Simulation summary

According to GW (G0W0 from HSE06), tetragonal AlIn$_{14}$Sb$_3$As$_{12}$ in I$\bar{4}$, tetragonal (start: HSE06) has a calculated band gap of 0.49 eV. At the r2SCAN+D4 level, Bi2Ge3Se6 in Cm shows a calculated band gap of 0.67 eV. According to HSEsol, tetragonal SnAl$_2$Te in I$\bar{4}$2d, tetragonal has a calculated band gap of 1.58 eV. According to HSE06, triclinic SnIn$_{10}$CdTe$_{12}$Se$_6$ in P1, triclinic has a calculated band gap of 0.09 eV. At the HSE06 level, tetragonal ZrPbBa$_3$O$_7$ in I4mm, tetragonal shows a calculated band gap of 2.52 eV. At the HSE06+D3 level, rhombohedral Mg$_2$BiSbAs$_2$Br$_4$ in R3m, rhombohedral shows a calculated band gap of 1.44 eV. According to B3LYP, triclinic BeZn$_8$Cu$_{15}$LaGe$_7$S$_{32}$ in P1, triclinic has a calculated band gap of 1.68 eV. At the HSE06 level, rhombohedral Mo$_2$Nb$_3$NaO$_{14}$ in R32, rhombohedral shows a calculated band gap of 4.15 eV. Experiment gives AgBr (Fm-3m) a band gap of 2.7 eV (indirect). According to HSE06, orthorhombic silver(I) bromide in Cmcm, orthorhombic has a calculated band gap of 1.50 eV. At the HSE06 level, LaY5W4Sb2O24 in P2 shows a calculated band gap of 2.83 eV. At the r2SCANh level, rhombohedral NbZnF$_6$ in R$\bar{3}$, rhombohedral shows a calculated band gap of 1.89 eV. According to HSE06, LaBO3 in Pnma has a calculated band gap of 6.74 eV.